First-principles data

## Mn4Pd5Cu in Pmmm
r²SCAN results
average QTAIM charge of Mn: 0.81 e
average QTAIM charge of Pd: -0.67 e
average QTAIM charge of Cu: 0.14 e

## Co3Pd in P-6m2
r²SCAN results
E_form: 0.08 eV atom⁻¹

## ZrPdPt4 in C2/m
r²SCAN results
Vzz(Zr): 4.27 ×10²¹ V/m²
EFG asymmetry parameter η at the Zr site: 0.51
Zr quadrupolar coupling constant CQ (absolute value): 18.2 MHz
highest zero-field quadrupole resonance frequency of the Zr nuclei: 5.21 MHz
Vzz(Pd): 8.56 ×10²¹ V/m²
EFG asymmetry parameter η at the Pd site: 0.16

## CaCoRhGe2 in I-4m2
r²SCAN results
single-crystal elastic constant C11: 186 GPa
single-crystal elastic constant C12: 62.0 GPa
single-crystal elastic constant C13: 61.8 GPa
single-crystal elastic constant C33: 160 GPa
single-crystal elastic constant C44: 62.9 GPa
single-crystal elastic constant C66: 80.2 GPa